h-boron nitride (P6_3/mmc, #194), H_i-Va_B pair, at the measured lattice, charge -2, atom: B with 4 N at 1.53 to 1.64 Å, 3.0 Å from the defect by PBEsol ΔSCF on r²SCAN geometries (remark: such values missed their lab check, which had only other elements) -> B 1s core-level shift (CLS) referenced to the ideal bulk crystal -1.52 eV
Ir(111)-(2×2)-O (θ = 1/4, fcc sites), B atom (bonded to 3 C, and to O of the surface) of intact adsorbed BMe3, adsorbed at a surface density of 0.98 × 10¹⁴ per cm² by PBEsol ΔSCF on r²SCAN+rVV10 geometries (remark: not checked against measurements) -> core-level B 1s binding-energy shift (relative to B bonded to 3 C in gaseous BMe3, after adding the adsorbate-free surface's work function) -2.62 eV
4H-silicon carbide, pair made of a vanadium dopant on a silicon site and a boron dopant on a silicon site, 4H polytype, charge 0, on the Si site with 4 C at 1.89 to 1.90 Å and the Si site with 4 C at 1.88 to 1.89 Å, atom: B with 4 C at 1.74 to 1.82 Å, part of the defect by HSE06 ΔSCF on r²SCAN geometries (remark: such values missed their lab check, which had only other elements) -> B 1s BE shift referenced to the boron-on-silicon defect with charge -1 0.57 eV
magnesia (MgO) (Fm-3m, #225), Na_Mg-B_Mg pair, charge 0, atom: B with 3 O at 1.40 to 1.43 Å, 2 Mg at 2.43 to 2.44 Å and 1 Na at 2.44 Å, part of the defect by r²SCAN ΔSCF (remark: such values missed their lab check, which had only other elements) -> B 1s BE shift referenced to the boron-on-magnesium defect with charge +1 -0.64 eV, B 1s BE shift due to initial-state effects, relative to the B-on-Mg defect at q = +1 -0.68 eV, core-hole screening contribution to the B 1s binding-energy shift with respect to substitutional B_Mg with charge +1 0.04 eV
fluorinated monoclinic HfO2(001), with 7.6 bridging F per nm², B atom (bonded to 4 H and B; 1.8 Å above the adsorbate-free surface's top heavy atom) of intact adsorbed B2H6, coverage 0.95 per nm² by HSE06 ΔSCF on r²SCAN+rVV10 geometries (remark: not checked against measurements; one of several forms of this termination; the surface is metastable, as it has a lower form; at best metastable, as a reacted form is lower) -> ΔEB(B 1s) relative to B coordinated by 4 H and one B in B2H6 gas -0.29 eV
α-cristobalite SiO2(101) with 4.9 single silanols per nm², B atom (in a molecule with no bond to the surface; bonded to 3 O) of intact adsorbed B(OEt)3, coverage 0.61 per nm² by r²SCAN ΔSCF on r²SCAN+rVV10 geometries (remark: not checked against measurements) -> core-level B 1s binding-energy shift (relative to B bonded to 3 O in gaseous B(OEt)3) 0.96 eV, initial-state part of the B 1s shift (relative to B bonded to 3 O in gaseous B(OEt)3) 1.59 eV, final-state (screening) part of the B 1s shift (relative to B bonded to 3 O in gaseous B(OEt)3) -0.63 eV
hydroxylated wurtzite ZnO(0001), with 5.6 bridging OH per nm², B atom (bonded to 3 F, and to O of the surface) of intact adsorbed BF3, coverage 0.92 per nm² by PBEsol ΔSCF on r²SCAN+rVV10 geometries (remark: not checked against measurements; the slab has an unscreened polarization field; a bond of the surface opens) -> B 1s binding energy shift relative to B bonded to 3 F in gas-phase BF3 -5.63 eV
pristine GaN(10-10), B atom (bonded to 3 F, and to N of the surface) of intact adsorbed BF3, adsorbed at a surface density of 1.01 × 10¹⁴ per cm² by r²SCAN ΔSCF on r²SCAN+rVV10 geometries (remark: not checked against measurements; partly dissociated, with a bond stretched by over 18%) -> B 1s binding energy shift relative to B bonded to 3 F in gas-phase BF3 -4.62 eV, initial-state component of the B 1s binding energy shift with respect to B coordinated by 3 F atoms in gaseous BF3 -1.67 eV, electronic relaxation part of the boron 1s XPS shift, referenced to B attached to 3 F in BF3 vapour -2.95 eV
uncovered (111) face of aluminum, B atom (in BCl2; bonded to 2 Cl, and to 2 Al of the surface) of the adsorbed product of the step BCl3 → BCl2* + Cl*, adsorbed at a surface density of 0.91 × 10¹⁴ per cm² by r²SCAN ΔSCF on r²SCAN+rVV10 geometries (remark: not checked against measurements; the product may have lower forms) -> EB(B 1s) + Φ(adsorbate-free surface) − EB(B 1s of B bonded to 3 Cl in gas-phase BCl3) -6.41 eV, B 1s binding-energy shift excluding final-state relaxation, with the pre-adsorption surface work function added (reference: B bonded to 3 Cl in gas-phase BCl3) -2.32 eV, final-state (FS) term of the B 1s CLS (ref. B bound to 3 Cl in BCl3 gas, adsorbate-free surface WF added) -4.09 eV
bare TiN(100), B atom (in B2H5; bonded to 4 H and B) of the adsorbed product of the step B2H6 → H* + B2H5* (B2H6 dissociates at its B-H bond), coverage 0.86 per nm² by RPBE ΔSCF on r²SCAN+rVV10 geometries (remark: not checked against measurements; the product may have lower forms) -> EB(B 1s) + Φ(adsorbate-free surface) − EB(B 1s, B bonded to 4 H and B in B2H6 gas) -4.50 eV
zincblende gallium(III) arsenide (F-43m, #216), B_Ga-As_Ga pair, charge 0, atom: B with 4 As at 2.10 to 2.18 Å, part of the defect by r²SCAN ΔSCF (remark: such values missed their lab check, which had only other elements; one k-point can split like atoms by about 0.3 eV) -> B 1s BE shift referenced to the boron-on-gallium defect with charge 0 -0.27 eV, B 1s BE shift due to initial-state effects, relative to the B-on-Ga defect at q = 0 -0.24 eV, core-hole screening contribution to the B 1s binding-energy shift with respect to substitutional B_Ga with charge 0 -0.03 eV